{"formula": "rock-salt MgS", "sg": "Fm-3m", "case": "+2.25% biaxial strain in the (111) plane", "xc": "TASK", "effective mass of electrons [m_e]": 0.39}
{"formula": "MoW3S2Se6", "case": "ultrathin sheet, biaxial strain ε∥ = +2%", "xc": "PBEsol", "effective mass of electrons [m_e]": 0.35}
{"formula": "cubic perovskite yttrium monoaluminate", "xc": "PBEsol", "effective mass of electrons [m_e]": 0.46}
{"formula": "Al2B2N3P", "sg": "Pmm2", "case": "at 2 GPa", "xc": "rev-vdW-DF2", "effective mass of electrons [m_e]": 0.42}
{"formula": "VBr2", "sg": "P-3m1", "case": "on the lattice of VI2", "xc": "r2SCAN", "effective mass of electrons [m_e]": 1.33}
{"formula": "SnGeSiO6", "sg": "P2", "xc": "LDA", "effective mass of electrons [m_e]": 0.48}
{"formula": "Pb2TiSnO6", "sg": "I4mm", "case": "(001) in-plane biaxial strain of +0.8%", "xc": "r2SCAN", "effective mass of electrons [m_e]": 0.33}
{"formula": "S (elemental sulfur)", "sg": "P3221", "case": "(0001) in-plane biaxial strain of -0.75%", "xc": "PBEsol+D3", "effective mass of electrons [m_e]": 0.45}
{"formula": "WMo3Se2Te6", "sg": "Imm2", "case": "+2.25% shear strain between [001] and [100]", "xc": "rVV10", "remark": "doubtful", "effective mass of electrons [m_e]": 0.80}
{"formula": "Cs2AuInI6", "sg": "Pmn21", "xc": "PBE", "effective mass of electrons [m_e]": 0.38}
{"formula": "Sc2Se3 (scandium sesquiselenide)", "sg": "Pnma", "case": "biaxially strained by +2% in the (100) plane, cell otherwise fixed", "xc": "r2SCAN", "effective mass of electrons [m_e]": 0.67}
{"formula": "Al3B5N8", "sg": "Amm2", "case": "pressurized to 2 GPa", "xc": "r2SCAN+D3(BJ)", "effective mass of electrons [m_e]": 0.54}